Task: estimate the r²SCAN result for V_O with added H near the a-SiO₂/a-InGaZnO₄ interface (model 2) (1.2 Å deep in a-InGaZnO₄, measured from interface 1) (remark: one site in one model; one charge is only metastable; the glass itself may hold the carrier; the passivant doesn't stay bonded at the defect; the defect moves or rebonds away from this site; an unsure charge correction; its depth differs with its charge; the same calculation in HSE06 missed its lab check).
Answer: transition level above valence band of amorphous InGaZnO4 (+3/+1) 2.18 eV

Task: estimate the HSE result for oxygen vacancy with 2 incorporated hydrogen atoms near the interface of amorphous Al₂O₃ on amorphous InGaZnO₄ (5.1 Å deep in a-Al₂O₃, measured from interface 2) (remark: one site in one model; one charge is only metastable; the passivant doesn't stay bonded at the defect; includes a wider rearrangement of the stack; an unsure charge correction; this method missed its lab check).
Answer: transition level above valence band of amorphous InGaZnO4 (+4/+2) 2.80 eV